Task: estimate the DFT (PBEsol) result for MgCu4Bi [F-43m].
Answer: bulk modulus 106 GPa

Task: estimate the r2SCAN+SOC result for the (010) surface of Ba5SnS6 [C2/m] (19.9 Å film).
Answer: theoretical minimum direct energy gap 2.233 eV